Calculated properties

SiO2 (space group Pna2_1), (100) surface plane, 10.3 Å film by PBE -> ionization potential (IP) 7.0 eV; vs experiment: SiO2 (amorphous): ionisation energy 9.4 eV
CaCo2As2 (space group I4/mmm), (101) surface plane, 3.7 Å film by LDA (remark: doubtful: it includes the strain energy of another functional's geometry) -> surface formation energy 1.2 J m⁻²